Computed values

Compound & Space group & Method & Result \\
\hline
Tl3Sc(PO4)2 & P-3m1 & r²SCAN & nearest neighbours (P–O) 1.53 Å; nearest neighbours (Sc–O) 2.09 Å; nearest neighbours (Tl–O) 2.67 Å \\
EuPdIn2 & Cmcm & r²SCAN & nearest neighbours (Pd–In) 2.78 Å; nearest neighbours (Eu–Pd) 2.98 Å \\
Cs2Sn2Ge2O7 & P-3m1 & r²SCAN & nearest neighbours (Ge–O) 1.75 Å; nearest neighbours (Sn–O) 2.10 Å; nearest neighbours (Cs–O) 3.14 Å \\
BaSr2Al2Sn2 & Immm & r²SCAN & nearest neighbours (Al–Al) 2.57 Å; nearest neighbours (Al–Sn) 2.75 Å; nearest neighbours (Sr–Al) 3.49 Å; nearest neighbours (Ba–Al) 3.66 Å \\
KFe3(CO3)4 & C2 & r2SCAN+U & nearest neighbours (C–O) 1.25 Å; nearest neighbours (Fe–O) 1.96 Å; nearest neighbours (K–O) 2.57 Å \\
VFeAu & I4mm & r²SCAN & nearest neighbours (V–Fe) 2.54 Å; nearest neighbours (Fe–Au) 2.73 Å \\
CaPd2Ga & R-3m & r²SCAN & nearest neighbours (Pd–Ga) 2.58 Å; nearest neighbours (Ca–Pd) 2.95 Å \\
CaSO4·2H2O gypsum & - & r2SCAN+rVV10 & nearest neighbours (H–O) 0.97 Å; nearest neighbours (S–O) 1.48 Å; nearest neighbours (Ca–O) 2.34 Å \\
Ba3TeSe2 & P-3m1 & r2SCAN+rVV10 & nearest neighbours (Ba–Se) 3.33 Å; nearest neighbours (Ba–Te) 3.46 Å \\
NiPaF6 & Fm-3m & r2SCAN+U & nearest neighbours (Ni–F) 2.00 Å; nearest neighbours (Pa–F) 2.20 Å \\
RhPtAu2Bi6 & P21/c & r2SCAN+rVV10 & nearest neighbours (Rh–Bi) 2.73 Å; nearest neighbours (Pt–Bi) 2.77 Å; nearest neighbours (Au–Bi) 2.84 Å \\
Cs2SnAs2O6 & P-3m1 & r²SCAN & nearest neighbours (As–O) 1.78 Å; nearest neighbours (Sn–O) 2.11 Å; nearest neighbours (Cs–O) 3.21 Å \\